Computed values

When the reaction N-H* + BCl3 → N-BCl2* + HCl on amorphous Si3N4 with 4.3 NH2 and 4.3 NH per nm² (1.16 nm² cell) is calculated with HSE06-D3(BJ)//r²SCAN+rVV10 (remark: r2SCAN+rVV10 missed its lab check on barriers; includes a surface proton's move; its edge-sharing tetrahedra may be unusually reactive; one patch of a glass that a learned potential made; the slab has a lower form), the activation energy Ea referenced to the adsorbed state is 0.58 eV.

When the reaction benzaldehyde → C7H6O(CH3)* (in which the surface's Si-C bond parts, with what it took from the surface in brackets) on amorphous SiO2 with a methylated surface, used as a model of SiOCH, having 2.8 Si-CH3 and 1.4 OH per square nanometer (1.45 nm² cell) is calculated with HSE06-D3(BJ)//r²SCAN+rVV10 (remark: r2SCAN+rVV10 missed its lab check on barriers; a lower, reacted state exists; one patch of a glass that a learned potential made; the slab may have a lower form), the activation energy Ea referenced to the adsorbed state is 3.11 eV.

When the reaction NH3(g) → NH2* + H* (dissociative adsorption) at two neighbouring rebonded atoms at a step's foot (bare Si and bare Si) on stepped silicon (001)-(2×1) surface, rebonded SB edge structure, all other surface sites capped by H (4.73 nm² cell) is calculated with rev-vdW-DF2//r²SCAN+rVV10 (remark: r2SCAN+rVV10 missed its lab check on barriers), the Ea (relative to the adsorbed state) is 0.36 eV, the relative energy of the transition state (zero = separated reactants) is -1.05 eV and the reverse barrier is 1.44 eV.

We ran rev-vdW-DF2//r²SCAN+rVV10 on the etch step HF(g) → F (on 1 Hf) + H (on 1 O) (HF splitting its H-F bond, starting over Hf and O) on amorphous HfO2 slab with an areal density of 6.7 OH per nm² (1.19 nm² cell) (remark: not checked against measurements; one patch of a glass that a learned potential made) and found that its activation energy Ea, referenced to the adsorbed state is 0.25 eV, its apparent activation barrier relative to the separated reactants is -0.57 eV and its reverse barrier is 0.32 eV.

We ran optB88-vdW//r²SCAN+rVV10 on the reaction HCOOH → CHO2* + H* (by C-H scission) on bare W(110) (1.13 nm² cell) (remark: r2SCAN+rVV10 missed its lab check on barriers) and found that its activation energy Ea referenced to the adsorbed state is 0.60 eV and its ΔETS (vs. separated reactants) is -1.19 eV.

We ran rev-vdW-DF2//r²SCAN+rVV10 on the reaction BH2* → BH* + H* (decomposition of an adsorbed fragment; the group's H moves to a surface Si atom that is three or more bonds from its site, and its B atom bonds to a surface Si atom that is two bonds from its site) at the two atoms of one dimer (Si-BH2 and Si-H) on otherwise clean Si(001)-2×1, with one Ge atom in the nearest like top site that isn't bonded to the site (2.36 nm² cell) (remark: r2SCAN+rVV10 missed its lab check on barriers; a bare dimer is flat rather than buckled in some state; a spin crossing wasn't calculated; a structure isn't fully relaxed; the surface rearranged as it relaxed) and found that its activation energy barrier (Ea) is 1.83 eV and its reverse barrier is 2.09 eV.

We ran r²SCAN+rVV10 on the reaction Hf(NMe2)4 → C8H23HfN4* + H* (by C-H scission; Hf(NMe2)4 = tetrakis(dimethylamido)hafnium) at a full inhibitor layer of CF3COOH (bound by CF3COOH → C2O2F3* + ½ H2; 6.1 per nm²) on bare Cu(111) (1.48 nm² cell) (remark: not checked against measurements; a higher saddle may lie on the way; a surface atom is drawn up, over an unknown barrier; an unconfirmed saddle; the adsorbed precursor is ionized, so this holds only at about one per cell; the inhibitors move aside, over an unknown barrier) and found that its activation energy Ea referenced to the adsorbed state is 3.25 eV.